Computed values

monoclinic SrCa2SnTe4 (P2/m, No. 10) by r2SCAN+rVV10 shifted to the HSE06 gap => RI (long-wavelength limit) 2.84, optical dielectric constant 8.07, index of refraction at 589 nm 3.28, long-wavelength birefringence 0.055, refractive-index anisotropy at 589 nm 0.145, direct optical absorption onset E_onset at 1 μm⁻¹ 2.41 eV
orthorhombic BaSrZnTe3 (Pnma, No. 62) by r2SCAN+rVV10 shifted to the HSE06 gap => RI (long-wavelength limit) 2.58, optical dielectric constant 6.63, index of refraction at 589 nm 2.87, long-wavelength birefringence 0.018, refractive-index anisotropy at 589 nm 0.028, direct optical absorption onset E_onset at 1 μm⁻¹ 2.24 eV
PaSbH2 (R-3m) by r2SCAN shifted to the HSE06 gap => RI (long-wavelength limit) 5.46, optical dielectric constant 29.8, index of refraction at 589 nm 3.56, long-wavelength birefringence 1.297, refractive-index anisotropy at 589 nm 0.421, direct optical absorption onset E_onset at 1 μm⁻¹ 0.56 eV
orthorhombic CsCdScO3 (Cmcm, No. 63) by r2SCAN shifted to the HSE06 gap => RI (long-wavelength limit) 1.94, optical dielectric constant 3.77, index of refraction at 589 nm 1.98, long-wavelength birefringence 0.048, refractive-index anisotropy at 589 nm 0.051, Abbe number 34
orthorhombic CaAlF5 (calcium pentafluoroaluminate) (P2_12_12_1, No. 19) by r2SCAN shifted to the HSE06 gap => RI (long-wavelength limit) 1.42, optical dielectric constant 2.02, index of refraction at 589 nm 1.42, long-wavelength birefringence 0.003, refractive-index anisotropy at 589 nm 0.003, Abbe number 120
triclinic Ca2FeWO6 (P-1, No. 2) by r2SCAN+U shifted to the HSE06 gap => RI (long-wavelength limit) 2.21, optical dielectric constant 4.89, index of refraction at 589 nm 2.43, long-wavelength birefringence 0.077, refractive-index anisotropy at 589 nm 0.279, direct optical absorption onset E_onset at 1 μm⁻¹ 2.20 eV
monoclinic Na2Th(PO4)2 (C2/c, No. 15) by r2SCAN shifted to the HSE06 gap => RI (long-wavelength limit) 1.68, optical dielectric constant 2.83, index of refraction at 589 nm 1.70, long-wavelength birefringence 0.016, refractive-index anisotropy at 589 nm 0.017, Abbe number 65
tetragonal MgZrWO6 (P4_2nm, No. 102) by r2SCAN shifted to the HSE06 gap => RI (long-wavelength limit) 2.17, optical dielectric constant 4.72, index of refraction at 589 nm 2.25, long-wavelength birefringence 0.074, refractive-index anisotropy at 589 nm 0.074, Abbe number 22
trigonal NaSrYBr6 (P-31c, No. 163) by r2SCAN+rVV10 shifted to the HSE06 gap => RI (long-wavelength limit) 1.77, optical dielectric constant 3.15, index of refraction at 589 nm 1.81, long-wavelength birefringence 0.017, refractive-index anisotropy at 589 nm 0.018, Abbe number 31
monoclinic Fe5O8 (C2/m, No. 12) by r2SCAN+U shifted to the HSE06 gap => RI (long-wavelength limit) 2.41, optical dielectric constant 5.80, index of refraction at 589 nm 2.64, long-wavelength birefringence 0.190, refractive-index anisotropy at 589 nm 0.414, direct optical absorption onset E_onset at 1 μm⁻¹ 1.79 eV
triclinic Cd3(BO3)2 (cadmium orthoborate) (P-1, No. 2) by r2SCAN shifted to the HSE06 gap => RI (long-wavelength limit) 1.80, optical dielectric constant 3.24, index of refraction at 589 nm 1.83, long-wavelength birefringence 0.083, refractive-index anisotropy at 589 nm 0.091, Abbe number 40
LaRuO4F (C2/m) by r2SCAN shifted to the HSE06 gap => RI (long-wavelength limit) 1.95, optical dielectric constant 3.81, index of refraction at 589 nm 2.05, long-wavelength birefringence 0.167, refractive-index anisotropy at 589 nm 0.211, direct optical absorption onset E_onset at 1 μm⁻¹ 2.54 eV